DFT results

Compound & Symmetry & System & Theory & Result \\
\hline
Fe10Pd17Al3 & C2 & - & r²SCAN & largest atomic moment 3.34 μB; magnetisation 0.98 T; size of the spin polarisation at Fermi level 50 %; lead of parallel spins over the best other order 33 meV per magnetic atom \\
Hf15Ti4C16As4 & P-3m1 & - & r2SCAN+rVV10 & magnetic moment 0.00 μB/atom \\
La3Bi2Ga3O12 & Ia-3d & - & r²SCAN & electronic permittivity by r2SCAN 4.56 \\
ScTi5N4 & C2/m & (10-2) surface & r²SCAN & work function 3.21 eV \\
tetragonal bismuth oxychloride & - & - & DD-RSH-CAM with spin-orbit coupling & calculated excess of the least direct gap over the band gap by DD-RSH-CAM 0.56 eV \\
Rb3La2V3O12 & C2/c & - & r²SCAN & volume 16.6 Å³/atom \\
AgHgCdTe3 & P-1 & (11-2)-oriented surface & r2SCAN+rVV10 & surface energy 0.34 J/m2 \\
FePd & P4/nmm & (001) surface & r²SCAN & surface energy 1.54 J/m2 \\
Pd2IrTe3 & Pnma & (103) surface & r²SCAN & surface energy 0.43 J/m2 \\
Ba3LaNi8SiAs7 & P4mm & - & r²SCAN & magnetic moment 0.00 μB/atom \\
Ni5Ge2Si & I4/mmm & - & r²SCAN & volume 13.2 Å³/atom \\
ScAlSiTe & P-3m1 & - & r2SCAN+rVV10 & magnetic moment 0.00 μB/atom \\
Ti3TaNi12 & Im-3m & - & r²SCAN & shear modulus 87 GPa; Young's modulus 231 GPa \\
Hf5MoN6 & C2/m & (131)-oriented surface & r²SCAN & work function 2.30 eV \\
lithium hexafluoroarsenate & R-3 & - & r²SCAN & density 3.51 g/cm³; energy above competing phases -137 meV/atom \\
NaBi2OS2Cl & P4/nmm & (111) surface & r2SCAN+rVV10 & surface energy 0.43 J/m2 \\
KCa4Hg2TlC16 & P3m1 & - & r2SCAN+rVV10 & elongation of the equilibrium shape 1; flatness of the equilibrium shape 5.91; share of the equilibrium shape on its main form of face 69 %; mean surface energy of the equilibrium shape 0.59 J/m²; formation energy of a 5 nm particle -0.003 eV per atom; sphericity of the equilibrium shape 0.58 \\
LiSi3As3 & P6_3/m & - & HSE & calculated least direct gap 1.84 eV \\
YOs2B2 & I4/mmm & - & r²SCAN & formation energy -0.45 eV/atom \\
Na2ThOs4Si4 & I4/mmm & - & r²SCAN & volume 18.5 Å³/atom \\
MnTiN2 & I4_1/amd & (100)-oriented surface, slab: large & r²SCAN & adsorption energy of F by r2SCAN -1.45 eV \\
Y3CoRuAu4Si6 & I-4m2 & - & r²SCAN & density 8.85 g/cm³; energy above competing phases 75 meV/atom; cohesive energy 5.01 eV/atom; states at Fermi level 0.28 per eV per atom \\
CdBeF4 & I4_1/amd & - & r²SCAN & magnetic moment 0.00 μB/atom \\
Ru2NbIn & Fm-3m & - & r²SCAN & bulk modulus 230 GPa \\
Ru2Rh3 & R-3m & - & r²SCAN & volume 13.7 Å³/atom \\
Ni8Cu6Zn & P-3m1 & - & r²SCAN & density 9.20 g/cm³; energy above competing phases 34 meV/atom; cohesive energy 4.14 eV/atom; states at Fermi level 0.70 per eV per atom \\
BaPbHf2O6 & R3 & (01-12)-oriented surface & r²SCAN & surface energy 1.10 J/m2 \\
BaCu2Te2 & Pnma & - & the study of doping limits (r2SCAN, against HSE06's band edges) & p-type doping limit above the valence-band top -0.56 eV; n-type doping limit below the conduction-band bottom 1.09 eV \\
Rh2NiAl & Fm-3m & - & r²SCAN & magnetic moment 0.52 μB/atom \\
La4Hf3O12 & P-1 & - & HSE & calculated band gap 5.66 eV \\
hafnium tetrachloride & P2/c & S_Cl defect & r2SCAN+rVV10, against HSE06's band edges & defect's donor level, below the conduction-band bottom 3.67 eV \\
Sc3N2S & P6_3/mmc & - & r²SCAN & density 4.05 g/cm³; energy above competing phases 21 meV/atom; cohesive energy 6.24 eV/atom; states at Fermi level 0.21 per eV per atom \\